First-principles data

[r²SCAN on HSE06 geometries] wurtzite AlN (space group P63mc), Zn on Al's site next to Zr on Al's site, charge +1, spin 1/2, about Cs symmetry, nucleus: N with 4 Al at 1.89 to 1.90 Å, 2.92 Å from the atom with the most spin: quadrupole coupling eQVzz/h of ¹⁴N = 0.32 MHz, net spin on the atom (in its Voronoi cell) = 0.050 electrons